Crystal, Space group, System, Method, Dilatation ΔV/V [%]
layered perovskite Sr2MoO4, I4/mmm, at 4 GPa, DFT-PBEsol, -2.506